First-principles data

We ran PET-OMat-S (machine-learned potential) on triclinic AgNi$_{3}$In (P$\bar{1}$) and found that its shear modulus (Hill average) is 38.44 GPa, its Young's modulus (Hill average) is 104.6 GPa, its Poisson's ratio (Hill average) is 0.361, its longitudinal speed of sound in a polycrystal is 4.359 km/s, its transverse speed of sound in a polycrystal is 2.034 km/s and its elastic Debye temperature is 281.2 K. When tetragonal Ni$_{5}$PdIn$_{2}$ (I4/mmm) is calculated with SevenNet-l3i5 (machine-learned potential), the shear modulus (Hill average) is 51.91 GPa, the Young's modulus (Hill average) is 138.4 GPa, the elastic constant C11 is 222.9 GPa, the elastic constant C12 is 84.33 GPa, the elastic constant C13 is 115.3 GPa and the elastic constant C33 is 173.6 GPa. We ran PET-OMat-S (machine-learned potential) on orthorhombic Ti$_{3}$FeO$_{6}$ (Cmc2$_{1}$) and found that its shear modulus (Hill average) is 40.50 GPa, its Young's modulus (Hill average) is 112.3 GPa, its Poisson's ratio (Hill average) is 0.386, its longitudinal speed of sound in a polycrystal is 6.790 km/s, its transverse speed of sound in a polycrystal is 2.925 km/s and its elastic Debye temperature is 451.3 K. When orthorhombic Mn$_{2}$Co$_{3}$Au$_{3}$ (Pmmm) is calculated with MACE-MPA-0 (machine-learned potential), the shear modulus (Hill average) is 60.09 GPa, the Young's modulus (Hill average) is 158.7 GPa, the Poisson's ratio (Hill average) is 0.321, the longitudinal speed of sound in a polycrystal is 4.248 km/s, the transverse speed of sound in a polycrystal is 2.182 km/s and the elastic Debye temperature is 298.8 K. When orthorhombic Ba$_{4}$CuAgSi$_{6}$ (Fmm2) is calculated with SevenNet-0 (machine-learned potential), the shear modulus (Hill average) is 18.78 GPa, the Young's modulus (Hill average) is 49.82 GPa, the Poisson's ratio (Hill average) is 0.326, the longitudinal speed of sound in a polycrystal is 3.938 km/s, the transverse speed of sound in a polycrystal is 2.001 km/s and the elastic Debye temperature is 224.7 K. We ran DFT-PBEsol on orthorhombic Ag$_{2}$SnTiTe$_{4}$ (Fmm2) and found that its shear modulus (Hill average) is 5.22 GPa, its Young's modulus (Hill average) is 14.85 GPa, its Poisson's ratio (Hill average) is 0.424, its longitudinal speed of sound in a polycrystal is 2.620 km/s, its transverse speed of sound in a polycrystal is 0.954 km/s and its elastic Debye temperature is 101.2 K. We ran MACE-MPA-0 (machine-learned potential) on orthorhombic YbCoIn$_{2}$ (Cmcm) and found that its shear modulus (Hill average) is 28.19 GPa, its Young's modulus (Hill average) is 71.95 GPa, its Poisson's ratio (Hill average) is 0.276, its longitudinal speed of sound in a polycrystal is 3.212 km/s, its transverse speed of sound in a polycrystal is 1.786 km/s and its elastic Debye temperature is 212.3 K. We ran PET-OMat-S (machine-learned potential) on tetragonal LaAgGa$_{2}$Al (I$\bar{4}$m2) and found that its shear modulus (Hill average) is 43.60 GPa, its Young's modulus (Hill average) is 109.3 GPa, its elastic constant C11 is 124.5 GPa, its elastic constant C12 is 37.17 GPa, its elastic constant C13 is 54.31 GPa and its elastic constant C33 is 127.9 GPa. We ran MACE-MPA-0 (machine-learned potential) on monoclinic La$_{2}$Y$_{2}$PtCu$_{3}$ (Cm) and found that its shear modulus (Hill average) is 16.55 GPa, its Young's modulus (Hill average) is 45.01 GPa, its highest zone-centre vibration of the computed cell is 144.8 cm⁻¹, its energy relative to the Pmm2 order with 75% unlike pairs is 1.487 meV/atom, its Poisson's ratio (Hill average) is 0.360 and its longitudinal speed of sound in a polycrystal is 3.200 km/s. When monoclinic Rh$_{6}$SnPb (Cm) is calculated with PET-OMAD-S (machine-learned potential), the shear modulus (Hill average) is 87.86 GPa, the Young's modulus (Hill average) is 233.7 GPa, the highest zone-centre vibration of the computed cell is 220.8 cm⁻¹, the energy relative to the Cmmm order is -2.742 meV/atom, the Poisson's ratio (Hill average) is 0.330 and the longitudinal speed of sound in a polycrystal is 5.173 km/s. We ran SevenNet-l3i5 (machine-learned potential) on Mg2Sc3AlO8 (R-3m) and found that its shear modulus (Hill average) is 72.10 GPa, its Young's modulus (Hill average) is 185.4 GPa, its elastic constant C11 is 251.9 GPa, its elastic constant C12 is 99.17 GPa, its elastic constant C13 is 83.34 GPa and its elastic constant C33 is 264.1 GPa. In the lab, Zr (P63/mmc) shows a shear modulus of 34 GPa (polycrystal). In the lab, Zr (hcp, P63/mmc) shows a Young's modulus of 96 GPa. We ran PET-OMat-S (machine-learned potential) on fcc Zr and found that its shear modulus (Hill average) is 26.66 GPa, its Young's modulus (Hill average) is 72.28 GPa, its elastic constant C11 is 123.0 GPa, its elastic constant C12 is 52.14 GPa, its elastic constant C13 is 73.27 GPa and its elastic constant C33 is 106.2 GPa. We ran DFT-r2SCAN on tetragonal Ca$_{3}$AsClBr$_{2}$ (P4/mmm) and found that its shear modulus (Hill average) is 26.33 GPa, its Young's modulus (Hill average) is 64.52 GPa, its elastic constant C11 is 94.06 GPa, its elastic constant C12 is 13.65 GPa and its elastic constant C13 is 11.92 GPa. When monoclinic TiNi$_{5}$ (C2/m) is calculated with PET-OMat-S (machine-learned potential), the shear modulus (Hill average) is 75.89 GPa, the Young's modulus (Hill average) is 201.1 GPa, the energy relative to the Cmmm structure is 16.19 meV/atom, the Poisson's ratio (Hill average) is 0.325, the longitudinal speed of sound in a polycrystal is 5.941 km/s and the transverse speed of sound in a polycrystal is 3.027 km/s. We ran SevenNet-l3i5 (machine-learned potential) on tetragonal Co$_{2}$Ni$_{2}$GeSi (P4mm) and found that its shear modulus (Hill average) is 46.80 GPa, its Young's modulus (Hill average) is 130.1 GPa, its elastic constant C11 is 225.7 GPa, its elastic constant C12 is 209.4 GPa, its elastic constant C13 is 143.2 GPa and its elastic constant C33 is 339.2 GPa. We ran PET-OMat-S (machine-learned potential) on trigonal Zn$_{6}$STe$_{5}$ (P3m1) and found that its shear modulus (Hill average) is 20.47 GPa, its Young's modulus (Hill average) is 53.29 GPa, its elastic constant C11 is 73.14 GPa, its elastic constant C12 is 35.13 GPa, its elastic constant C13 is 24.26 GPa and its elastic constant C33 is 89.05 GPa. We ran DFT-r2SCAN on trigonal Sn$_{3}$SeTe$_{2}$ (P$\bar{3}$m1) and found that its shear modulus (Hill average) is 30.36 GPa, its Young's modulus (Hill average) is 74.89 GPa, its Poisson's ratio (Hill average) is 0.233, its longitudinal speed of sound in a polycrystal is 3.735 km/s, its transverse speed of sound in a polycrystal is 2.203 km/s and its elastic Debye temperature is 232.5 K. We ran DFT-r2SCAN on CaSnCl6 (P312) and found that its shear modulus (Hill average) is 13.17 GPa, its Young's modulus (Hill average) is 34.01 GPa, its elastic constant C11 is 41.53 GPa, its elastic constant C12 is 16.86 GPa and its elastic constant C13 is 19.76 GPa. We ran MACE-MPA-0 (machine-learned potential) on trigonal MgBi$_{2}$O$_{6}$ (P$\bar{3}$1m) and found that its shear modulus (Hill average) is 38.98 GPa, its Young's modulus (Hill average) is 103.5 GPa, its elastic constant C11 is 190.9 GPa, its elastic constant C12 is 105.9 GPa, its elastic constant C13 is 59.18 GPa and its elastic constant C33 is 116.4 GPa. When CdAlH5 (Immm) is calculated with PET-MAD-S 1.6 (machine-learned potential), the shear modulus (Hill average) is 19.88 GPa, the Young's modulus (Hill average) is 53.56 GPa, the Poisson's ratio (Hill average) is 0.347, the longitudinal speed of sound in a polycrystal is 5.093 km/s, the transverse speed of sound in a polycrystal is 2.466 km/s and the elastic Debye temperature is 377.0 K. When monoclinic C$_{5}$H$_{8}$Cl$_{8}$Ta$_{2}$O$_{5}$ (P2$_{1}$/c) is calculated with PET-OMat-S+D3(BJ) (machine-learned potential), the shear modulus (Hill average) is 6.21 GPa, the Young's modulus (Hill average) is 15.49 GPa and the Poisson's ratio (Hill average) is 0.247. We ran DFT-r2SCAN on monoclinic Sr$_{2}$ZrTiO$_{6}$ (C2/m) and found that its shear modulus (Hill average) is 67.42 GPa, its Young's modulus (Hill average) is 179.0 GPa, its Poisson's ratio (Hill average) is 0.327, its longitudinal speed of sound in a polycrystal is 7.054 km/s and its transverse speed of sound in a polycrystal is 3.574 km/s. We ran SevenNet-0 (machine-learned potential) on CrIr2 (I4/mmm) and found that its shear modulus (Hill average) is 53.99 GPa, its Young's modulus (Hill average) is 152.1 GPa, its elastic constant C11 is 361.3 GPa, its elastic constant C12 is 251.6 GPa, its elastic constant C13 is 265.9 GPa and its elastic constant C33 is 273.3 GPa. When tetragonal Hf$_{2}$VAl (P4/mmm) is calculated with SevenNet-l3i5 (machine-learned potential), the shear modulus (Hill average) is 35.69 GPa, the Young's modulus (Hill average) is 98.14 GPa, the elastic constant C11 is 183.3 GPa, the elastic constant C12 is 116.8 GPa, the elastic constant C13 is 112.8 GPa and the elastic constant C33 is 141.8 GPa.